PBE predicts that SrCaHf2O6 in #123 (remark: doubtful) has an enthalpy of formation of -3.32 eV atom⁻¹.
optB88-vdW gives Sc3GaAl2N6 in #156 (remark: doubtful: it includes the strain energy of another functional's geometry) an enthalpy of formation of -1.55 eV atom⁻¹.
SevenNet-0 (machine-learned potential) predicts that BaCaPt3O8 in R3m has an enthalpy of formation of -1.29 eV atom⁻¹.
PBE predicts that Cd6MgSeTe6 in #8 has an enthalpy of formation of -0.54 eV atom⁻¹.
PBEsol gives GeHf2O6 in #21 (remark: doubtful: it includes the strain energy of another functional's geometry) an enthalpy of formation of -2.76 eV atom⁻¹.
PBE predicts that V2Fe12Ni9B6 in #225 has an enthalpy of formation of -0.21 eV atom⁻¹.
rev-vdW-DF2 predicts that ordered Sn0.5Ge0.5S in #9 has an enthalpy of formation of -0.49 eV atom⁻¹.
PBEsol predicts that LaGe in #63 has an enthalpy of formation of -0.50 eV atom⁻¹.
RPBE predicts that CoRh in #63 (remark: not the ground state) has an enthalpy of formation of 0.05 eV atom⁻¹.
RPBE predicts that MoCo2 in #227 (remark: doubtful: it includes the strain energy of another functional's geometry) has an enthalpy of formation of 0.10 eV atom⁻¹.
MACE-MPA-0 (machine-learned potential) predicts that Cd5HgTe6 in #156 has an enthalpy of formation of -0.44 eV atom⁻¹.
LDA gives Ba2PSbO6 in #225 an enthalpy of formation of -2.53 eV atom⁻¹.
MACE-MPA-0 (machine-learned potential) predicts that CsTlGe2Cl6 in P4/mmm has an enthalpy of formation of -1.22 eV atom⁻¹.
MACE-MPA-0 (machine-learned potential) gives Zr2AlN3 in #139 an enthalpy of formation of -1.39 eV atom⁻¹.
PBEsol predicts that NbPCl in #187 (remark: doubtful: it includes the strain energy of another functional's geometry) has an enthalpy of formation of -0.64 eV atom⁻¹.
PBE predicts that Hf3FeAl2C in #227 has an enthalpy of formation of -0.59 eV atom⁻¹.
LDA predicts that AsPS3 in #12 (remark: doubtful: it includes the strain energy of another functional's geometry) has an enthalpy of formation of -0.19 eV atom⁻¹.
LDA predicts that CSnO4 in #4 (remark: doubtful: it includes the strain energy of another functional's geometry) has an enthalpy of formation of -1.54 eV atom⁻¹.
vdW-DF gives GeSb2SeTe3 in #160 an enthalpy of formation of -0.18 eV atom⁻¹.
PBEsol gives NbO2 in #141 an enthalpy of formation of -2.65 eV atom⁻¹. In the lab, NbO2 (I41/a) shows a formation enthalpy of -796.2 kJ/mol (298 K).
LAK gives NbMoSi4 in Cmme (remark: doubtful: it includes the strain energy of another functional's geometry) an enthalpy of formation of -0.35 eV atom⁻¹.
r²SCAN predicts that MgSc2S4 in #227 (initial space group Fd-3m) has an enthalpy of formation of -2.07 eV atom⁻¹.
rev-vdW-DF2 gives PtPdSe4 in #14 an enthalpy of formation of -0.24 eV atom⁻¹.
PET-OMAD-S (machine-learned potential) predicts that HfNbCSi in #160 has an enthalpy of formation of -0.67 eV atom⁻¹.
LDA gives tetragonal perovskite SrZrO3 (remark: doubtful: it includes the strain energy of another functional's geometry) an enthalpy of formation of -3.64 eV atom⁻¹. Experimentally, SrZrO3 (Pnma) has a formation enthalpy of -1767.3 kJ/mol (298 K).
vdW-DF-C09 gives cubic SrHfO3 in #221 an enthalpy of formation of -3.67 eV atom⁻¹. When SrHfO3 (monoclinic) is measured, the formation enthalpy is -1827 kJ/mol.
LDA gives LaYO3 in P3m1 (remark: doubtful: it includes the strain energy of another functional's geometry) an enthalpy of formation of -3.77 eV atom⁻¹.
PBEsol predicts that Bi2FeAlO6 in #225 has an enthalpy of formation of -1.63 eV atom⁻¹.
WC predicts that LiPd in #187 has an enthalpy of formation of -0.42 eV atom⁻¹.
PET-OMAD-S (machine-learned potential) predicts that Pt2Sn3 in P63/mmc has an enthalpy of formation of -0.53 eV atom⁻¹.
rev-vdW-DF2 predicts that TiSnS3Se in P3m1 has an enthalpy of formation of -0.69 eV atom⁻¹.
PBEsol gives Cd2InVO6 in #12 an enthalpy of formation of -1.62 eV atom⁻¹.